Computed values

Compound; Symmetry; System; Method; Result
Al2Pt2NiCa; Cmmm; -; r²SCAN; "ρ_calc 9.054 g/cc; average nearest-neighbor distance 2.575 Å; lattice parameter along the a axis 5.605 Å; lattice constant b 9.192 Å; c-axis length 3.865 Å; average distance from Ni to its 8 nearest neighbors 2.550 Å"
HfMgSiO5; Cc; at 8 gigapascals; PBEsol; "min. optical phonon freq. at Γ (imag. as negative) 43.79 cm^-1; one-third of the trace of the high-frequency dielectric tensor 3.481; orientationally averaged refractive index in the long-wavelength limit 1.866"